Formula; Symmetry; Theory; E_f [eV atom⁻¹]; expt.
rhombohedral cesium lithium tin oxide CsLiSn2O3; R-3c; r2SCAN+rVV10; -1.67; -
CaAlCH; R-3m; DFT-r2SCAN; -0.44; -
trigonal Cd2 Ge3 O9 Zn1; P-3; DFT-r2SCAN; -1.67; -
cubic Ag1 Cl6 Rb2 Sb1; Fm-3m; r2SCAN+rVV10; -1.52; -
hexagonal lutetium nickel phosphide LuNiP; P-6m2; DFT-r2SCAN; -1.29; -
orthorhombic RhPdGa intermetallic; Pnma; DFT-r2SCAN; -0.55; -
tetragonal palladium monosulfide (PdS); P42/mmc; DFT-r2SCAN; -0.46; PdS (P42/m): formation enthalpy = -75 kJ/mol
LaRh2Sn2; P4/nmm; DFT-PBEsol; -0.75; -
trigonal Li2 O6 Te1 W1; P31c; r2SCAN+rVV10; -1.99; -
cubic potassium antimonide KSb2; Fd-3m; DFT-r2SCAN; -0.32; -
tetragonal HfTiTc intermetallic; I4mm; DFT-r2SCAN; -0.36; -
tetragonal sodium bismuth antimonide Na3Bi4Sb; P4/mmm; r2SCAN+rVV10; -0.23; -
beta-potassium tetrahydridoborate; -; DFT-r2SCAN; -0.46; KBH4 (Fm-3m): formation enthalpy = -54.4 kcal/mol (298 K, solution calorimetry)
Cs2PbGeBr6; P21/m; DFT-r2SCAN; -1.34; -
GeS2; P42/nmc; DFT-r2SCAN; -0.36; GeS2 (phase not stated): formation enthalpy = -125.4 kJ/mol (298 K)
trigonal zirconium molybdenum antimonide Zr4MoSb; P-3m1; DFT-r2SCAN; -0.07; -